* NbH in I4/mmm, -0.75% biaxial strain in the (001) plane: r²SCAN density of states N(E) averaged over approximately EF ± 0.2 eV 0.446 states/eV per atom, avg. Fermi velocity vF 5.320 10⁵ m/s, ΔE vs. the undeformed cell 1.252 meV atom⁻¹, average in-plane normal stress (+ tensile, − compressive) -2.023 GPa
* CoNiGeSi in P21: GGA-PBE density of states N(E) averaged over approximately EF ± 0.2 eV 0.472 states/eV per atom
* hexagonal close-packed Al: GGA-PBE density of states N(E) averaged over approximately EF ± 0.2 eV 0.408 states/eV per atom
* ordered GaSb0.75P0.25 in P-43m, no. 215: RPBE (remark: doubtful) density of states N(E) averaged over approximately EF ± 0.2 eV 0.016 states/eV per atom
* AuNiSn2 in P-6m2, -1.2% biaxial strain in the (0001) plane: AM05 density of states N(E) averaged over approximately EF ± 0.2 eV 0.372 states/eV per atom, ΔE vs. the undeformed cell 2.449 meV atom⁻¹, average in-plane normal stress (+ tensile, − compressive) -1.929 GPa
* TaVP2 in Imm2, no. 44: GGA-PBEsol (remark: doubtful) density of states N(E) averaged over approximately EF ± 0.2 eV 0.207 states/eV per atom
* Mn3RhN in Pm-3m: GGA-PBEsol density of states N(E) averaged over approximately EF ± 0.2 eV 1.224 states/eV per atom
* ordered Hf0.5Zr0.5C in R-3m, no. 166: r²SCAN density of states N(E) averaged over approximately EF ± 0.2 eV 0.126 states/eV per atom